We ran binary-encounter-Bethe (BEB) theory on G0W0 levels//ωB97X-D3(BJ) on gaseous Ti(SH) (name: (sulfanyl)titanium) (remark: not checked against measurements) and found that its total electron-impact ionization cross section at 50 eV is 9.94 Å², its total electron-impact ionization cross section at 70 eV is 9.90 Å², its total electron-impact ionization cross section at 100 eV is 9.26 Å², its total electron-impact ionization cross section at 200 eV is 7.04 Å², its total electron-impact ionization cross section at 500 eV is 4.04 Å² and its total electron-impact ionization cross section at 1000 eV is 2.43 Å².

When gaseous CoCp(C2H4)2 (name: (cyclopentadienyl)bis(ethylene)cobalt) is calculated with binary-encounter-Bethe (BEB) theory on G0W0 levels//ωB97X-D3(BJ) (remark: not checked against measurements), the total electron-impact ionization cross section at 50 eV is 26.7 Å², the total electron-impact ionization cross section at 70 eV is 28.4 Å², the total electron-impact ionization cross section at 100 eV is 28.0 Å², the total electron-impact ionization cross section at 200 eV is 22.9 Å², the total electron-impact ionization cross section at 500 eV is 13.9 Å² and the total electron-impact ionization cross section at 1000 eV is 8.57 Å².

When gaseous BaMe (name: methylbarium) is calculated with binary-encounter-Bethe (BEB) theory on G0W0 levels//ωB97X-D3(BJ) (remark: not checked against measurements; too low, as an outer core shell is left out), the total electron-impact ionization cross section at 50 eV is 11.0 Å², the total electron-impact ionization cross section at 70 eV is 10.2 Å², the total electron-impact ionization cross section at 100 eV is 8.94 Å², the total electron-impact ionization cross section at 200 eV is 6.19 Å², the total electron-impact ionization cross section at 500 eV is 3.30 Å² and the total electron-impact ionization cross section at 1000 eV is 1.92 Å².

We ran binary-encounter-Bethe (BEB) theory on G0W0 levels//ωB97X-D3(BJ) on gaseous AlEt (name: ethylaluminium) (remark: not checked against measurements) and found that its total electron-impact ionization cross section at 50 eV is 10.2 Å², its total electron-impact ionization cross section at 70 eV is 10.2 Å², its total electron-impact ionization cross section at 100 eV is 9.49 Å², its total electron-impact ionization cross section at 200 eV is 7.07 Å², its total electron-impact ionization cross section at 500 eV is 3.96 Å² and its total electron-impact ionization cross section at 1000 eV is 2.35 Å².

We ran binary-encounter-Bethe (BEB) theory on G0W0 levels//ωB97X-D3(BJ) on gaseous Mo(EtCp)(CO)2(NO) (name: dicarbonyl(ethylcyclopentadienyl)(nitrosyl)molybdenum) (remark: not checked against measurements) and found that its total electron-impact ionization cross section at 50 eV is 30.2 Å², its total electron-impact ionization cross section at 70 eV is 32.3 Å², its total electron-impact ionization cross section at 100 eV is 31.9 Å², its total electron-impact ionization cross section at 200 eV is 25.8 Å², its total electron-impact ionization cross section at 500 eV is 15.4 Å² and its total electron-impact ionization cross section at 1000 eV is 9.43 Å².

When gaseous Hf(OiPr)3 (name: triisopropoxohafnium) is calculated with binary-encounter-Bethe (BEB) theory on G0W0 levels//ωB97X-D3(BJ) (remark: not checked against measurements), the total electron-impact ionization cross section at 50 eV is 35.0 Å², the total electron-impact ionization cross section at 70 eV is 37.1 Å², the total electron-impact ionization cross section at 100 eV is 36.3 Å², the total electron-impact ionization cross section at 200 eV is 29.0 Å², the total electron-impact ionization cross section at 500 eV is 17.1 Å² and the total electron-impact ionization cross section at 1000 eV is 10.4 Å².

When gaseous Cu(nacnac)(OH2) (name: aqua(N,N'-dimethyl-2,4-pentanediiminato)copper) is calculated with binary-encounter-Bethe (BEB) theory on G0W0 levels//ωB97X-D3(BJ) (remark: not checked against measurements), the total electron-impact ionization cross section at 50 eV is 30.3 Å², the total electron-impact ionization cross section at 70 eV is 32.4 Å², the total electron-impact ionization cross section at 100 eV is 32.1 Å², the total electron-impact ionization cross section at 200 eV is 26.6 Å², the total electron-impact ionization cross section at 500 eV is 16.5 Å² and the total electron-impact ionization cross section at 1000 eV is 10.3 Å².

We ran binary-encounter-Bethe (BEB) theory on G0W0 levels//ωB97X-D3(BJ) on gaseous tBu (name: tert-butyl radical) (remark: not checked against measurements) and found that its total electron-impact ionization cross section at 50 eV is 11.5 Å², its total electron-impact ionization cross section at 70 eV is 12.0 Å², its total electron-impact ionization cross section at 100 eV is 11.6 Å², its total electron-impact ionization cross section at 200 eV is 9.09 Å², its total electron-impact ionization cross section at 500 eV is 5.26 Å² and its total electron-impact ionization cross section at 1000 eV is 3.17 Å².